Computed values

formula  symmetry  case  method  remark  result
monoclinic GaInAg2Se2Te2  #5  Sb incorporated on the Se sublattice (Sb(Se)), 1 in 8  r²SCAN  -  total magnetization of the cell 1 μB; maximum spin magnetic moment on a single atom 0.243 μB
orthorhombic Ca2RbCl5  #71  neutral Cl vacancy (V(Cl)) (3-fold site), 32-atom cell  r2SCAN+D4  -  total magnetization of the cell 1 μB; maximum spin magnetic moment on a single atom 0.060 μB
palmierite-type Nb2Ba3O8  #166  Br incorporated on the O sublattice (Br(O)) (2-fold site), 1 in 16  vdW-DF-cx  -  total magnetization of the cell 1.002 μB; maximum spin magnetic moment on a single atom 0.643 μB
VSn2PtSe8  P2/m  Bi substituting for Se (next to 1 Pt and 2 Sn), 1 in 16  HSE03  -  total magnetization of the cell 3.507 μB; maximum spin magnetic moment on a single atom 1.917 μB
TiO2-II  Pbcn  Cu substituting for Ti, 25% Cu  MVS  -  total magnetization of the cell 3 μB; maximum spin magnetic moment on a single atom 1.011 μB
Ca2Bi2Se5  P-3m1  Mg substituting for Bi, 1 in 8  rVV10  doubtful  total magnetization of the cell 0.395 μB; maximum spin magnetic moment on a single atom 0.049 μB
trigonal Zn5Cd3S4Se4  #156  neutral Cd vacancy (V(Cd)) (site 2 of 3), 48-atom cell  N12  doubtful: the moment doesn't fit the electron count, so bands are partly filled on this k-mesh  total magnetization of the cell 0.735 μB; maximum spin magnetic moment on a single atom 0.081 μB
SrCo4O8  R-3m  neutral Co interstitial, 26-atom cell  HSEsol  -  total magnetization of the cell 4.995 μB; maximum spin magnetic moment on a single atom 2.590 μB
trigonal Sn2FeBa3O9  #164  Ca incorporated on the Ba sublattice (Ca(Ba)) (site 2 of 2), 1 in 9  HSE06  -  total magnetization of the cell 12 μB; maximum spin magnetic moment on a single atom 3.758 μB
rhombohedral GeSb2Te4 (GST124)  #160  Pd incorporated on the Sb sublattice (Pd(Sb)) (site 2 of 2), 1 in 8  r2SCAN+rVV10  doubtful: the moment doesn't fit the electron count, so bands are partly filled on this k-mesh  total magnetization of the cell 1.222 μB; maximum spin magnetic moment on a single atom 0.417 μB
trigonal Fe8Mo3W  #156  neutral Fe vacancy (V(Fe)) (site 1 of 4), 36-atom cell  PBEsol  doubtful: a reported test of magnetic order or of stability may not show what is said of it  total magnetization of the cell 17.86 μB
tetragonal Co2IrTi3  #123  Pt incorporated on the Co sublattice (Pt(Co)), 1 in 8  HSE06  doubtful  total magnetization of the cell 12.11 μB
monoclinic TiCrAgS4  #10  Cd incorporated on the Cr sublattice (Cd(Cr)), 1 in 4  optPBE-vdW  doubtful: the moment doesn't fit the electron count, so bands are partly filled on this k-mesh  total magnetization of the cell 8.38 μB; maximum spin magnetic moment on a single atom 2.758 μB
cubic InN (indium nitride)  #216  Ni incorporated on the In sublattice (Ni(In)), 6.25% Ni  BEEF-vdW  -  total magnetization of the cell 2.926 μB; maximum spin magnetic moment on a single atom 1.585 μB
hexagonal WSeS (tungsten sulfoselenide)  #187  neutral W-on-S antisite defect (W(S)), 24-atom cell  r2SCAN+rVV10  -  total magnetization of the cell 2.003 μB; maximum spin magnetic moment on a single atom 1.504 μB
cubic LuF3 (lutetium fluoride)  #221  neutral Cu interstitial defect (Cu(i)), 32-atom cell  PBEsol  -  total magnetization of the cell 1 μB
Hg2NBr  P63/mmc  Se substituting for Br (6-fold site), 1 in 8  r²SCAN  -  total magnetization of the cell 1 μB; maximum spin magnetic moment on a single atom 0.860 μB
cubic hafnium(IV) nitride  #220  Mn incorporated on the Hf sublattice (Mn(Hf)), 16.7% Mn  LDA (VWN)  -  total magnetization of the cell 3 μB; maximum spin magnetic moment on a single atom 2.405 μB
trigonal LiNaSiH6  #149  neutral Li vacancy (V(Li)), 72-atom cell  r²SCAN  -  total magnetization of the cell 1 μB; maximum spin magnetic moment on a single atom 0.064 μB
tetragonal LiNaRb2Te2  #115  neutral Li vacancy (V(Li)), 24-atom cell  PBEsol  -  total magnetization of the cell 0.985 μB; maximum spin magnetic moment on a single atom 0.084 μB
M-yttrium tantalate  #15  H incorporated on the O sublattice (H(O)) (3-fold site), 1 in 16  rev-vdW-DF2  -  total magnetization of the cell 1 μB
Na2Te2O7  Imma  N substituting for O (3-fold site), 1 in 28  optB88-vdW  -  total magnetization of the cell 1 μB; maximum spin magnetic moment on a single atom 0.508 μB
monoclinic KHO  #14  neutral Cu interstitial defect (Cu(i)), 24-atom cell  r²SCAN  -  total magnetization of the cell 1 μB; maximum spin magnetic moment on a single atom 0.119 μB
tetragonal Rb2TeBr4I2  #87  neutral Te-on-I antisite defect (Te(I)), 36-atom cell  GAM  -  total magnetization of the cell 1.002 μB; maximum spin magnetic moment on a single atom 0.390 μB